crystal  symmetry  method  remark  ΔE_f [eV per atom]  expt.
MgZnCdSSe2  Cc  DFT (r2SCAN)  -  -1.07  -
1T-stannic selenide  P-3m1  vdW-DF  -  -0.34  formation enthalpy = -124.7 kJ/mol (298 K)
2H-tungsten(IV) selenide  -  RPA@r²SCAN  -  -0.63  formation enthalpy = -185.5 kJ/mol (powder, 298.15 K, fluorine combustion calorimetry)
YInSe2  R3m  AM05  doubtful: it includes the strain energy of another functional's geometry  -1.25  -
Ir3In2Al  P4/mmm  r²SCAN+SOC  -  -0.41  -
MgPt2In  I4/mmm  DFT (r2SCAN)  -  -0.75  -
LaSr2Ca3  P4/mmm  MS-PBEl  doubtful: it includes the strain energy of another functional's geometry  0.09  -
HfNb2Mn3  P4/mmm  DFT (r2SCAN)  -  0.00  -
NaCd2InSe4  I-42m  DFT (r2SCAN)  -  -0.87  -
Mo2Ru3  I4/mmm  r²SCAN-L  doubtful: it includes the strain energy of another functional's geometry  0.23  -
Ba2HfPtO6  Fm-3m  DFT (LDA)  -  -2.86  -
Ti2Mo  Cmcm  MACE-MPA-0 (machine-learned potential)  -  -0.07  -
K2SrSnTe4  I-42m  DFT (LDA)  doubtful: it includes the strain energy of another functional's geometry  -0.90  -
TiRhNiAl  F-43m  r²SCAN+rVV10  -  -0.81  -
Ta9Sn2Pb  C2/m  DFT (LDA)  -  0.11  -
ScFBrI  R3m  vdW-DF-C09  -  -2.80  -
BeZn4Te5  R3m  DFT (PBEsol)  -  -0.37  -
SnPb5O8  P-1  r²SCAN+rVV10  -  -1.35  -
ScV2Al4  I4/mmm  DFT (PBEsol)  -  -0.36  -
LiH4WNS4  I-4  r²SCAN+rVV10  doubtful: it includes the strain energy of another functional's geometry  -0.66  -
Sr2ZnBi2  Cmc21  vdW-DF-cx  -  -0.71  -
ordered ZnGa0.5Al1.5O4  R-3m  TM  doubtful: it includes the strain energy of another functional's geometry  -2.50  -
FeCo4Mn  P3m1  DFT (PBEsol)  -  0.03  -
InGa2BN4  R3m  SevenNet-l3i5 (machine-learned potential)  -  -0.16  -